First-principles data

an isolated pair of neutral Mg and Cs atoms, lowest electronic state found, spin-unrestricted
functional: scalar-relativistic r2SCAN
expectation value of S² (0.2 Å apart): 0.75
expectation value of S² (0.25 Å apart): 0.75
expectation value of S² (0.3 Å apart): 0.75
expectation value of S² (0.35 Å apart): 0.75
expectation value of S² (0.4 Å apart): 0.76
expectation value of S² (0.45 Å apart): 3.76

neutral In atom interacting with a neutral Ir atom in vacuum, lowest electronic state found, unrestricted calculation
functional: scalar-relativistic r2SCAN
expectation value of S² (0.4 Å apart): 2.01
expectation value of S² (0.45 Å apart): 1.12
expectation value of S² (0.5 Å apart): 3.01
expectation value of S² (0.6 Å apart): 0.00
expectation value of S² (0.7 Å apart): 0.00
expectation value of S² (0.8 Å apart): 0.00

an isolated pair of neutral He and Rb atoms, lowest electronic state found, spin-unrestricted
functional: scalar-relativistic r2SCAN
expectation value of S² (0.07 Å apart): 0.76
expectation value of S² (0.1 Å apart): 0.76
expectation value of S² (0.125 Å apart): 0.76
expectation value of S² (0.15 Å apart): 0.76
expectation value of S² (0.2 Å apart): 0.76
expectation value of S² (0.25 Å apart): 0.76

neutral Zr atom interacting with a neutral Pb atom in vacuum, lowest electronic state found, unrestricted calculation
functional: scalar-relativistic r2SCAN
expectation value of S² (0.35 Å apart): 0.19
expectation value of S² (0.4 Å apart): 6.01
expectation value of S² (0.45 Å apart): 12
expectation value of S² (0.5 Å apart): 2.71
expectation value of S² (0.6 Å apart): 2.01
expectation value of S² (0.7 Å apart): 2.01

neutral Sc atom interacting with a neutral Ni atom in vacuum, lowest electronic state found, unrestricted calculation
functional: scalar-relativistic r2SCAN
expectation value of S² (0.2 Å apart): 8.77
expectation value of S² (0.25 Å apart): 0.75
expectation value of S² (0.3 Å apart): 0.76
expectation value of S² (0.35 Å apart): 0.76
expectation value of S² (0.4 Å apart): 0.75
expectation value of S² (0.45 Å apart): 0.77

neutral Ni atom interacting with a neutral Cd atom in vacuum, lowest electronic state found, unrestricted calculation
functional: scalar-relativistic r2SCAN
expectation value of S² (2.2 Å apart): 2.03
expectation value of S² (2.4 Å apart): 2.03

neutral Be atom interacting with a neutral P atom in vacuum, lowest electronic state found, unrestricted calculation
functional: scalar-relativistic r2SCAN
expectation value of S² (0.3 Å apart): 0.76
expectation value of S² (0.35 Å apart): 0.75
expectation value of S² (0.4 Å apart): 0.75
expectation value of S² (0.45 Å apart): 0.75
expectation value of S² (0.5 Å apart): 0.76
expectation value of S² (0.6 Å apart): 0.76

an isolated pair of neutral Ru and Sn atoms, lowest electronic state found, spin-unrestricted
functional: scalar-relativistic r2SCAN
expectation value of S² (0.8 Å apart): 0.00
expectation value of S² (0.9 Å apart): 0.00
expectation value of S² (1 Å apart): 2.01
expectation value of S² (1.1 Å apart): 2.01
expectation value of S² (1.2 Å apart): 2.01
expectation value of S² (1.3 Å apart): 0.00

neutral Fe atom interacting with a neutral Sb atom in vacuum, lowest electronic state found, unrestricted calculation
functional: scalar-relativistic r2SCAN
expectation value of S² (1.3 Å apart): 3.81
expectation value of S² (1.4 Å apart): 3.83
expectation value of S² (1.5 Å apart): 0.91
expectation value of S² (1.6 Å apart): 0.99
expectation value of S² (1.8 Å apart): 4.14
expectation value of S² (2 Å apart): 8.85

an isolated pair of neutral Na and Rh atoms, lowest electronic state found, spin-unrestricted
functional: scalar-relativistic r2SCAN
expectation value of S² (1.8 Å apart): 2.01
expectation value of S² (2 Å apart): 2.02
expectation value of S² (2.2 Å apart): 2.03
expectation value of S² (2.4 Å apart): 2.03

neutral Sn atom interacting with a neutral W atom in vacuum, lowest electronic state found, unrestricted calculation
functional: scalar-relativistic r2SCAN
expectation value of S² (1.5 Å apart): 2.43
expectation value of S² (1.6 Å apart): 6.06
expectation value of S² (1.8 Å apart): 6.10
expectation value of S² (2 Å apart): 6.19
expectation value of S² (2.2 Å apart): 6.43
expectation value of S² (2.4 Å apart): 6.30

neutral Al atom interacting with a neutral Ni atom in vacuum, lowest electronic state found, unrestricted calculation
functional: scalar-relativistic r2SCAN
expectation value of S² (0.2 Å apart): 0.76
expectation value of S² (0.25 Å apart): 0.76
expectation value of S² (0.3 Å apart): 0.76
expectation value of S² (0.35 Å apart): 0.76
expectation value of S² (0.4 Å apart): 0.75
expectation value of S² (0.45 Å apart): 0.75